DFT results

| crystal | space group | case | theory | remark | result |
|---|---|---|---|---|---|
| Fe2CoGe | F-43m, No. 216 | (110) facet, 6.0 Å thick | MACE-MPA-0 (machine-learned potential) | - | surface energy per unit area 1.78 J m-2 |
| ScPtPdIn | F-43m, No. 216 | cadmium replacing indium, on 1 of 8 sublattice sites | DFT (r2SCAN) | - | N(E) within ~0.4 eV of EF 0.464 states/eV per atom |
| RuO3 | P6322, No. 182 | phosphorus replacing oxygen, on 1 of 18 sublattice sites | hybrid DFT (HSE06) | doubtful: it includes the strain energy of another functional's geometry | substitution energy -5.04 eV |
| Ta4Mo3 | R-3m, No. 166 | neutral antisite tantalum on the molybdenum sublattice (next to 1 Mo and 7 Ta), 28-site supercell | DFT-PBEsol | - | N(E) within ~0.4 eV of EF 0.821 states/eV per atom |